DFT results

Calculations on the Ta-W-Mo compound Ta2W3Mo4 [P-3m1, No. 164] with BEEF-vdW (remark: doubtful) yield a density of states N(E) averaged over approximately E_F ± 0.2 eV of 0.409 states/eV per atom.

Calculations on the Ta-Ir-Pd compound Ta6IrPd [I4/mmm, No. 139] with HSE12s yield a density of states N(E) averaged over approximately E_F ± 0.2 eV of 0.731 states/eV per atom.